MnO2 in R-3m
functional: r2SCAN+U+rVV10 shifted to the HSE06 gap
refractive index at long wavelengths: 2.37
electronic permittivity: 5.61
refractive index at 589 nm: 2.51
birefringence at long wavelengths: 0.498
birefringence at 589 nm: 0.575
Abbe number: 13
experimental value: MnO2 (phase not stated): refractive index = 2.25 (at 589 nm)

NiRhPt in Cm
functional: r2SCAN
bulk modulus: 237 GPa